Simulation summary

Formula	Symmetry	System	Functional	Remark	Result	experiment
MgP2Pb	No. 122	+1.6% [001] uniaxial strain	GLLB-SC	-	CBM effective mass 0.12 m0	-
Au4Hf2SSe5	No. 6	-	PET-OMat-S (machine-learned potential)	-	atomic volume 25.9 Å^3/atom	-
Li2MgS4Sn	No. 7	-	PBEsol+U	-	orientationally averaged effective hole mass (harmonic average) 0.774 m0	-
CrMnO6Ti	No. 149	+1.2% [0001]/[1-100] shear strain	r²SCAN	not the ground state	largest atomic spin magnetic moment 2.783 μB	-
ordered Cd0.75Hg0.25S	No. 38	+1.5% isotropic strain within the (010) plane	HSE	-	theoretical energy band gap 1.66 eV	-
Ag3Ba2LiSn4	No. 115	-	BEEF-vdW	-	atomic volume 28.2 Å^3/atom	-
As4CdCuGe2	No. 82	-	DFT-LDA	-	near-Fermi-level density of states (DOS, window half-width ≈ 0.2 eV) 0.461 states/eV per atom	-
Sr2IrGe	R3m	-	optB88-vdW	-	near-Fermi-level density of states (DOS, window half-width ≈ 0.2 eV) 0.912 states/eV per atom	-
CdF6Pt	No. 163	-	HSE	-	CBM effective mass 1.41 m0	-
CoNi4Sc	No. 216	-	GGA-PBEsol	-	near-Fermi-level density of states (DOS, window half-width ≈ 0.2 eV) 1.591 states/eV per atom; spin polarisation near the Fermi level -60.23 %; largest atomic spin magnetic moment 1.727 μB	-
Al4RhScSn	No. 123	-0.5% isotropic strain within the (100) plane	r²SCAN+SOC	-	near-Fermi-level density of states (DOS, window half-width ≈ 0.2 eV) 0.296 states/eV per atom	-
AlGa4InP6	No. 25	+1% [001] uniaxial strain	HSE	-	CBM effective mass 0.38 m0	-
ReSn4Ta3W4	No. 38	-	HSE	-	near-Fermi-level density of states (DOS, window half-width ≈ 0.4 eV) 0.410 states/eV per atom	-
GaMg3Y4	No. 123	-	HSE	-	theoretical energy band gap 0.00 eV	-
AlB2-type manganese diboride	-	-	r²SCAN	not the ground state	density 5.344 g/cm³; average nearest-neighbor distance ⟨dNN⟩ 1.920 Å; lattice parameter a 2.987 Å; unit-cell parameter c 3.078 Å; mean Mn-site bond distance (CN = 12) 2.312 Å	density 5.34 g/cm³ (hexagonal, theoretical density from lattice), a = 3.009, c = 3.037 Å (hexagonal)
MoS7TeW3	No. 156	-	GFN1-xTB (tight binding)	doubtful: it relaxed to a cell whose proportions differ from the given one's by over 8%; without LO-TO splitting	ω_max(Γ) 448 cm⁻¹	-